First-principles data

| formula | case | method | remark | result |
|---|---|---|---|---|
| Sn substituting for Zr in amorphous Ni50Zr50 | arithmetic mean over sites | DFT (r2SCAN) | not checked against measurements; a learned potential made the glass; only 2 sites gave a value; sites were chosen for an easy hop of the host's atom | binding energy of the solute–V_Zr pair at neighbouring sites (positive = bound) -0.03 eV; Em (hop into adjacent Zr vacancy) 0.24 eV |
| Be on Zr's site in amorphous Zr41Si11N48 | mean over sites | DFT (r2SCAN) | not checked against measurements; a learned potential made the glass; only 1 site gave a value; sites were chosen for an easy hop of the host's atom | binding energy of the solute–V_Zr pair at neighbouring sites (positive = bound) -0.66 eV; activation energy offset from zirconium self-diffusion by vacancy hopping (migration energy difference minus vacancy binding energy) -0.28 eV |
| Ta on Zr's site in amorphous Zr41Si11N48 | mean over sites | RPBE on r2SCAN geometries | not checked against measurements; a learned potential made the glass; sites were chosen for an easy hop of the host's atom | binding energy of the solute–V_Zr pair at neighbouring sites (positive = bound) 0.02 eV |